With HSE06 hybrid DFT, we obtain for interstitial hydrogen near the interface between amorphous HfO₂ and the underlying amorphous SiO₂ (5.5 Å from interface 2 in a-HfO₂, bonded to 1 O for q = +2 and to 3 Hf for q = -1) (remark: one site in one model; a metastable level; the H stays a proton, with its electrons on the stack's own atoms; this method missed its lab check) an E_t − E_v (0/-1), a-HfO₂ of 2.72 eV, an energy from the 0/-1 transition level up to the amorphous HfO₂ CBM of 2.84 eV, an E_t − E_v (0/-1), a-SiO₂ of 3.27 eV and an energy from the 0/-1 transition level up to the amorphous SiO₂ CBM of 4.20 eV.